Computed values

With LDA on r2SCAN+rVV10 geometries, we obtain for an unsupported 6-cation-layer Hf0.5Zr0.5O2 (101) slab cleaved from the tetragonal P42/nmc phase (Miller indices w.r.t. a = 3.6, b = 3.6, c = 5.2 Å, alternating Hf/Zr planes, clean, 1 V_O and 2 In_Hf per 45 Å², dopants in the outermost cation plane) (remark: not checked against measurements; includes the doped film's leaving its phase) a solution energy per indium atom from bixbyite In2O3, releasing monoclinic HfO2 of -0.136 eV per In and a doping-induced change in the vacuum level difference (dopant-side surface minus opposite surface) of 1.68 eV.